## non-crystalline In-Ga oxide of metal composition In:Ga = 1:1, O atom (neighbours Ga at 1.83 Å (which has 4 O), Ga at 1.94 Å (4 O), In at 2.08 Å (5 O); 2.47 Å from the defect) at interstitial H (charge -1; as H on metal; nearest metals Ga at 1.6 Å, In at 2.0 Å, Ga at 2.7 Å, In at 2.7 Å and Ga at 3.3 Å)
DFT-r2SCAN results
remark: not checked against measurements; a learned potential made the glass; usually not the lowest form at this charge; without the cell's charged background, about 0.2 eV higher per unit of positive charge; with the core hole its sign may differ
initial-state O 1s core-level shift (CLS) from the mean O binding energy in the defect-free film: -0.18 eV
initial-state O 1s core-level binding energy shift relative to the same atom in the defect-free structure: -0.55 eV

## amorphous In-Ga-Zn oxide (In:Ga:Zn = 1:3:6), Zn atom (neighbours O at 1.90, 2.02 and 2.27 Å; H at 1.62 Å; nearest metal Ga at 2.82 Å; 1.62 Å from the defect) at an O vacancy with one H 2.4 Å away (charge 0; as H on metal; the missing O was bonded to 1 Ga and 2 Zn; the metals nearest to the vacant site are Zn at 1.6 Å, Ga at 1.8 Å, Ga at 2.7 Å, Zn at 2.9 Å and Zn at 3.4 Å)
LAK on r2SCAN geometries results
remark: a learned potential made the glass; this form is never the stable one in HSE06
site-projected s spin magnetisation (PAW sphere): 0.004 electrons
atomic p spin population (PAW sphere): 0.004 electrons
d-projected spin population within the atomic PAW sphere: 0.002 electrons

## unsupported (100) nanosheet comprising 8 cationic layers of t-HfO2 (P42/nmc), indexed on a 3.6 × 3.6 × 5.2 Å cell, with 4 H2O taken up on each face per 37 Å² cell
one-shot HSE06 on r2SCAN+rVV10 orbitals and geometries results
remark: not checked against measurements; it may have no barrier to the lower form; some molecules are loosely bound and turn easily; sensitive to the arrangement of H; only metastable; the k-mesh can miss a band edge
electron affinity of the surface with the lower vacuum level: 1.73 eV

## amorphous InGaZnO4 of low density (5.53 g/cm³), H atom (neighbours Ga at 1.60 Å (which has 3 O), Zn at 1.87 Å (4 O), In at 2.44 Å (4 O); nearest O at 2.63 and 2.65 Å) at an O vacancy holding one H (charge 0; as H on metal; the missing O was bonded to 1 In, 1 Ga and 1 Zn; nearest metals Ga at 1.7 Å, Zn at 2.2 Å, In at 2.3 Å, Ga at 2.8 Å and Ga at 3.3 Å)
DFT-r2SCAN results
remark: a learned potential made the glass; it may ionize in a larger cell; this form is never the stable one in HSE06
site-projected s spin magnetisation (PAW sphere): 0.005 electrons